Computed values

| Formula | Space group | Method | Lattice constant a [Å] | Lattice constant b [Å] | Lattice constant c [Å] | Density [g/cm³] | Mean distance to the nearest neighbour [Å] | Shortest distance from N to its first shell of neighbours [Å] |
|---|---|---|---|---|---|---|---|---|
| AlB3N4 | Imm2 | PBE+D3(BJ) | 2.638 | 13.25 | 4.705 | 2.330 | 1.499 | 1.366 |